magnesium copper phosphide (Mg2Cu3P) in P63/mmc was studied in r2SCAN, where its abs(CQ) for Cu equals 12.9 MHz, its highest nuclear quadrupole resonance frequency of copper equals 7.30 MHz and its electric field gradient Vzz at P equals 0.01 ×10²¹ V/m².